Calculated properties

| compound | space group | system | theory | remark | result | expt. |
|---|---|---|---|---|---|---|
| Mo3WS3Te5 | Pm | at 3 gigapascals | GLLB-SC | - | reciprocal of the direction-averaged inverse hole effective mass 2.180 m_0 | - |
| Ga4TeSeS2 | P3m1 | biaxially strained by +0.8% in the (0001) plane | vdW-DF2 | doubtful: the gap is so narrow that the bands may be inverted | reciprocal of the direction-averaged inverse hole effective mass 0.244 m_0 | - |
| LaLiSb2O7 | I-4m2 | - | DFT (LDA) | doubtful: the gap is so narrow that the bands may be inverted | reciprocal of the direction-averaged inverse hole effective mass 4.671 m_0 | - |
| Mo4SSeTe6 | Pm | under uniaxial strain of +1.5% in the [010] direction, other dimensions fixed | DFT-r2SCAN | - | reciprocal of the direction-averaged inverse hole effective mass 1.565 m_0 | - |
| InS (indium monosulfide) | - | freestanding sheet, uniaxial strain εyy = +1.6%, y in-plane and ⊥ shortest lattice vector | r2SCAN+D4 | doubtful | reciprocal of the direction-averaged inverse hole effective mass 3.410 m_0 | - |
| Li2SnTeO6 | R3 | - | revTPSS | - | reciprocal of the direction-averaged inverse hole effective mass 2.506 m_0 | - |
| TaLuLa2O7 | Cmmm | - | DFT-r2SCAN | doubtful | reciprocal of the direction-averaged inverse hole effective mass 1.509 m_0 | - |
| VTaO5 | P2_1/m | under +4.5% shear between [100] and [010] | DFT-PBEsol | - | reciprocal of the direction-averaged inverse hole effective mass 2.497 m_0; E_strained − E_unstrained 4.015 meV atom⁻¹; shear component of the stress tensor 2.305 GPa | - |
| Sn3GeO8 | Pmmm | biaxially strained by -1% in the (001) plane | DFT-PBEsol | - | reciprocal of the direction-averaged inverse hole effective mass 1.520 m_0; E_strained − E_unstrained 4.473 meV atom⁻¹; average in-plane normal stress (+ tensile, − compressive) -5.861 GPa | - |
| MgF2 (magnesium fluoride) | Pa-3 | - | DFT-PBEsol | doubtful | reciprocal of the direction-averaged inverse hole effective mass 3.030 m_0 | - |
| SnCdSi2O7 | C2 | - | r2SCAN+rVV10 | - | reciprocal of the direction-averaged inverse hole effective mass 1.832 m_0 | - |
| c-zirconia | - | - | PW91 | - | reciprocal of the direction-averaged inverse hole effective mass 0.713 m_0 | - |
| MgCdZn2O4 | Pm | - | WC | - | reciprocal of the direction-averaged inverse hole effective mass 0.533 m_0 | - |
| scheelite-type calcium tungstate | - | at 6 gigapascals | DFT-r2SCAN | doubtful | reciprocal of the direction-averaged inverse hole effective mass 2.047 m_0 | - |
| CuPt-ordered GaInP2 | - | under uniaxial strain of +1.5% in the [0001] direction, other dimensions fixed | GLLB-SC | - | reciprocal of the direction-averaged inverse hole effective mass 0.212 m_0 | - |
| ZrSiO4 | Ima2 | at 3 GPa | DFT-r2SCAN | doubtful | reciprocal of the direction-averaged inverse hole effective mass 2.569 m_0 | - |
| TiZrZn2O6 | C2/m | - | DFT-r2SCAN | - | reciprocal of the direction-averaged inverse hole effective mass 0.924 m_0 | - |
| WMoS4 | - | sheet, +1.5% uniaxial strain along a shortest lattice vector, other dimensions held | DFT-PBEsol | doubtful | reciprocal of the direction-averaged inverse hole effective mass 0.481 m_0 | - |
| Pt4NaKSe3S3 | Cm | biaxially strained by -1.6% in the (001) plane | DFT-PBE | doubtful | reciprocal of the direction-averaged inverse hole effective mass 1.457 m_0 | - |
| Zr2SrBaO6 | Pmm2 | - | DFT-PBE | doubtful | reciprocal of the direction-averaged inverse hole effective mass 1.254 m_0 | - |
| 4H-silicon carbide | - | under uniaxial strain of +3% in the [0001] direction, other dimensions fixed | GFN1-xTB (tight binding) | - | reciprocal of the direction-averaged inverse hole effective mass 0.994 m_0; E_strained − E_unstrained 13.70 meV atom⁻¹; uniaxial stress (tension positive) 12.66 GPa | unstrained SiC (4H, P63mc): hole mass 1 m_e (density-of-states) |
| LuTaO4 (lutetium tantalate) | P2/c | -1.5% strain applied along the [100] axis | DFT-PBE | doubtful | reciprocal of the direction-averaged inverse hole effective mass 2.250 m_0 | - |
| Sr2PbTi3O9 | P4/mmm | -1% biaxial strain in the (001) plane | DFT-r2SCAN | doubtful | reciprocal of the direction-averaged inverse hole effective mass 1.389 m_0 | - |
| WTiO5 | Pm | biaxially strained by +1% in the (001) plane | optB88-vdW | - | reciprocal of the direction-averaged inverse hole effective mass 1.928 m_0 | - |